Simulation summary

At the r²SCAN level, a (101) slab of tetragonal PtSe (No. 84) (9.6 Å thick film) shows an average nearest-neighbor distance of 2.401 Å, a slab thickness d between the centres of the outermost atoms of 8.957 Å and a shortest interatomic distance of 2.331 Å.